Simulation summary

Task: estimate the LAK on r2SCAN geometries result for β-Ga2O3 (C2/m) with Mo on 4.17% of the Ga sites (1.6×10²¹ cm⁻³) (periodic array of neutral dopants, site beside 6 O, at the undoped r2SCAN lattice, no spin-orbit coupling) (remark: not checked against measurements).
Answer: mean energy of the majority-spin Mo d level in the conduction band (above the valence band edge) 6.83 eV, bottom of the majority-spin Mo d level in the conduction band (above the valence band edge) 6.48 eV, top of the majority-spin Mo d level in the conduction band (above the valence band edge) 7.50 eV, filling of the majority-spin Mo d level in the conduction band 0.0 % and share on Mo of the majority-spin Mo d level in the conduction band 36 %

Q: What does TASK on r2SCAN geometries give for C2/m β-Ga2O3 with 2.5% Mo substitution on the Ga sublattice (9.5×10²⁰ dopants/cm³) (ordered neutral dopants, site CN = 6 (O neighbors), undoped-host lattice (r2SCAN), w/o SOC) (remark: not checked against measurements)?
A: The mean energy of the majority-spin Mo d level in the conduction band (above the valence band edge) is 6.73 eV, the bottom of the majority-spin Mo d level in the conduction band (above the valence band edge) is 6.52 eV, the top of the majority-spin Mo d level in the conduction band (above the valence band edge) is 7.10 eV, the filling of the majority-spin Mo d level in the conduction band is 0.0 % and the share on Mo of the majority-spin Mo d level in the conduction band is 45 %.

Task: estimate the LAK on r2SCAN geometries result for SnO2 (P42/mnm) with Mo on 4.17% of the Sn sites (1.1×10²¹ cm⁻³) (periodic array of neutral dopants, at the undoped r2SCAN lattice, no spin-orbit coupling) (remark: not checked against measurements).
Answer: mean energy of the majority-spin Mo d level in the conduction band (above the valence band edge) 3.02 eV, bottom of the majority-spin Mo d level in the conduction band (above the valence band edge) 3.00 eV, top of the majority-spin Mo d level in the conduction band (above the valence band edge) 3.03 eV, filling of the majority-spin Mo d level in the conduction band 0.0 % and share on Mo of the majority-spin Mo d level in the conduction band 77 %